DFT results

(0001)-oriented wurtzite Ga0.67Sc0.33N between short-circuited carbon-terminated TaC(111) electrodes, 8 cation monolayers, zigzag-chain minority-cation order, rs-TaC epitaxially strained to the film, abrupt interfaces, single-domain state, values for the interface that P points toward | r2SCAN+rVV10 (remark: not checked against measurements) | film–electrode spacing, measured from the outermost cations to the first electrode plane 2.10 Å | intralayer buckling of the electrode's 1st layer 0.04 Å | net Bader charge on the half of the electrode adjacent to the interface -4.23 e/nm² | ⟨q_Bader⟩ of the film's outermost N atoms -1.67 e | maximum height of the film's N atoms above its outermost cation plane -0.60 Å
vertical stack of monolayer HfS2 (top) and polar monolayer CuBiP2S6 (bottom), √3×√3 overlayer rotated by 30° on a 1×1 polar layer strained to match it, the polar layer's out-of-plane polarization pointing into HfS2, which sits on the side holding the Cu | HSE06 on r2SCAN+rVV10 geometries (remark: not checked against measurements) | valence band maximum relative to the vacuum above (at 0.47 of the way from Γ to M in the supercell's folded zone) -6.422 eV | proportion of the valence-band-edge state localised in layer 1 from the bottom 98 % | proportion of the valence-band-edge state localised in layer 2 from the bottom 2 % | E_CBM − E_vac(above) at M of the supercell's folded zone -4.941 eV | layer-projected weight of the conduction band minimum (CBM) on layer 1 from the bottom 1 % | layer-projected weight of the conduction band minimum (CBM) on layer 2 from the bottom 99 %
Si2ON2 in Cmc21, Fe on Si's site | DD-RSH-CAM (remark: less sure for a partly filled d or f shell; a charge may not be stable; the carriers may be the host's own; the host's gap may be too wide; this method missed its lab check) | (2−/4−) transition level below the conduction band 0.10 eV
Co_6/ZnO(10-10) (wurtzite, bare surface), most favorable adsorption geometry found, cluster unreacted with the surface | r2SCAN+rVV10 (remark: this method missed its lab check; a larger cell may hold a lower, longer shape; rests on an intact structure that is metastable against reacting with the surface; the flat form isn't level; the reference is hcp Co, though this method puts fcc lower) | formation energy per atom with respect to bulk metal 1.54 eV
adsorbed Pt monomer at a type-B step (triangular microfacet) on Ag(111) | r2SCAN+rVV10 (remark: this method missed its lab check on barriers; the adatom is metastable, as it's lower once it enters or rearranges the surface) | upper-terrace diffusion barrier (hopping) 0.050 eV | ledge diffusion barrier, hopping at the foot of the step 0.541 eV | hopping barrier for interlayer transport down the step, measured from the upper-edge site 0.871 eV | Ehrlich–Schwoebel barrier for hopping (step-descent saddle energy minus terrace saddle energy) 0.792 eV | descent saddle-point energy for the exchange mechanism, relative to the upper-edge adsorption site 0.000 eV | ΔE_ES for the exchange mechanism, E_TS(descent) − E_TS(terrace) -0.079 eV
hydroxylated m-HfO2(-111) with 2.3 terminal OH, 2.3 bridging OH and 2.3 H2O per nm², surface O atom (bonded to H and Hf; accepting an H bond from N; level with the adsorbate-free surface's top heavy atom) beside reacted Zr(NMe2)4 (turned into C8H26N4Zr (with H2 from the slab, on O)), surface concentration Γ = 0.76 nm⁻² | r2SCAN+rVV10 (remark: other products may be lower) | r(O-H) 0.96 Å | r(O-Hf) 2.08 Å | accepted H-bond length (H···acceptor, N donor) 1.61 Å
amorphous 1:2:1 indium-gallium-zinc oxide, O atom (bonded to 1 In and 2 Ga; 2.63 Å from the defect) at an O vacancy (charge 0; the missing O was bonded to 1 In and 3 Ga; nearest metals Ga at 1.4 Å, In at 2.0 Å, Ga at 2.3 Å, Ga at 2.6 Å and Ga at 3.5 Å) | DFT (r2SCAN) (remark: such values missed their lab check; a learned potential made the glass) | nuclear quadrupole coupling constant C_Q of ¹⁷O -4.55 MHz | quadrupolar asymmetry 0.78
amorphous Ga2O3, Ga atom (bonded to 4 O at 1.78 to 1.91 Å), defect-free, quenched sample 5 | r2SCAN with semicore states (remark: such values missed their lab check; a learned potential made the glass; the sign means little, as η is near 1) | ⁷¹Ga quadrupole coupling constant (C_Q) 22.9 MHz